First-principles data

compound & method & band gap of the HSE06 run from which G0W0 starts [eV] \\
\hline
brannerite-type MnV2O6 & DFT (HSE06) & 2.17 \\